- GaTa (space group P4/mmm): DFT-r2SCAN mean atomic volume 16.3 Å3/atom
- HfS2, nanosheet, +0.75% uniaxial strain in its plane, at right angles to a shortest lattice vector: DFT-HSE06 E_vac − E_VBM 6.89 eV
- chalcopyrite ZnSiP2: DFT-r2SCAN mean atomic volume 18.9 Å3/atom
- InAuClBr (space group Amm2), on the lattice of AgInClBr: rev-vdW-DF2 avg. Fermi velocity v_F 4.769 10⁵ m/s
- SnZrSe4, nanosheet, +0.75% biaxial strain in its plane: revPBE strain energy E_s 1.011 meV atom⁻¹, average in-plane stress σ_2D (+ tensile, − compressive) 0.495 N/m
- CaCrO4 (space group I41/amd), +1.5% biaxial strain in the (001) plane: revPBE effective mass of electrons 1.56 m0
- tetragonal ZrO2, +2% uniaxial strain along [001]: GW (G₀W₀@PBE) calculated VBM–CBM gap 5.63 eV; vs experiment: unstrained ZrO2 (tetragonal, P42/nmc): band gap = 5.8 eV
- rutile TiO2 (space group P4_2/mnm), -2.4% uniaxial strain along [001]: DFT-PBE static ε_r 1298.4; vs experiment: unstrained TiO2 (rutile, P42/mnm): static permittivity = 173 (single crystal, along the principal crystal axis)